Calculated properties

Within HISS, orthorhombic TiMo₂ in Cmmm, #65 is found to have a DOS near EF (about ±0.2 eV) of 0.959 states/eV per atom.
tetragonal TaGa₂Al in I4̄m2, #119 was studied in PBEsol+SOC, where its DOS near EF (about ±0.2 eV) equals 0.148 states/eV per atom.
hexagonal ScZrCu₂Ga₂ in P6̄m2, #187 (in the unit cell of YZrCu₂Ga₂) was studied in r2SCAN meta-GGA, where its DOS near EF (about ±0.2 eV) equals 0.698 states/eV per atom, its intraband plasma frequency ωp (isotropic average) equals 3.159 eV, its free-carrier plasma energy in the ab plane equals 3.332 eV, its Drude ħω_p (c-axis component) equals 2.782 eV, its orientation-averaged ρλ product equals 16.29 10⁻¹⁶ Ω m² and its basal-plane resistivity scaling figure of merit (ρ0λ) equals 16.04 10⁻¹⁶ Ω m².
Within mBEEF, hexagonal Pd₅Ga in P6̄2m, #189 (remark: doubtful) is found to have a DOS near EF (about ±0.2 eV) of 0.800 states/eV per atom.
orthorhombic Zr₃Ru in Immm, #71 was studied in r2SCAN meta-GGA, where its DOS near EF (about ±0.2 eV) equals 0.923 states/eV per atom and its Fermi velocity averaged over the Fermi surface equals 3.393 10⁵ m/s.
Within GGA-PBEsol, tetragonal Sc₂NiZn in P4/mmm, #123 is found to have a DOS near EF (about ±0.2 eV) of 0.638 states/eV per atom.
Within r2SCAN meta-GGA, orthorhombic TiTaAl₂ in Cmmm, #65 is found to have a DOS near EF (about ±0.2 eV) of 0.570 states/eV per atom, a Fermi velocity averaged over the Fermi surface of 4.681 10⁵ m/s, a Hill-averaged shear modulus GH of 79.00 GPa, an E_Hill of 200.7 GPa, a polycrystalline Poisson's ratio ν (Hill average) of 0.270 and a longitudinal sound speed in the polycrystalline material of 5.896 km s⁻¹.
Ti2Rh2Co3Ni in Fmmm (-1.2% uniaxial strain along [001]) was studied in r²SCAN+SOC, where its DOS near EF (about ±0.2 eV) equals 0.906 states/eV per atom.
Within HSE06 hybrid DFT, FeB-type hafnium monosilicide is found to have a DOS near EF (about ±0.2 eV) of 0.166 states/eV per atom.
Within HSE12s, trigonal GaAl₃N₃As in P3m1, #156 is found to have a DOS near EF (about ±0.2 eV) of 0.058 states/eV per atom.
orthorhombic ZnPt₂In in Pmm2, #25 (ε_biax = +1% in the (010) plane, all other strains zero) was studied in r2SCAN meta-GGA, where its DOS near EF (about ±0.2 eV) equals 0.259 states/eV per atom, its Fermi velocity averaged over the Fermi surface equals 10.99 10⁵ m/s, its energy difference ΔE with respect to the unstrained lattice equals 3.630 meV atom⁻¹ and its ⟨σ∥⟩ (tension positive) equals 3.487 GPa.
Zr2PdH2 in I4/mmm was studied in revTPSS, where its DOS near EF (about ±0.2 eV) equals 0.692 states/eV per atom.
tetragonal Cu₄Sn in I4/m, #87 (-0.8% equibiaxial strain in (001)) was studied in GGA-PBEsol, where its DOS near EF (about ±0.2 eV) equals 0.259 states/eV per atom, its energy difference ΔE with respect to the unstrained lattice equals 0.602 meV atom⁻¹ and its ⟨σ∥⟩ (tension positive) equals -1.079 GPa.
L12 zirconium trialuminide (under an applied pressure of 6 GPa) was studied in GGA-PBEsol, where its DOS near EF (about ±0.2 eV) equals 0.439 states/eV per atom and its Fermi velocity averaged over the Fermi surface equals 7.313 10⁵ m/s.
cubic Lu₃SnC in Pm3̄m, #221 (in the unit cell of Sc₃SnC) was studied in LAK, where its DOS near EF (about ±0.2 eV) equals 0.334 states/eV per atom.
Within GGA-PBEsol, orthorhombic AgAu in Pmma, #51 (in the unit cell of PdAu) is found to have a DOS near EF (about ±0.2 eV) of 0.244 states/eV per atom and a Fermi velocity averaged over the Fermi surface of 12.12 10⁵ m/s.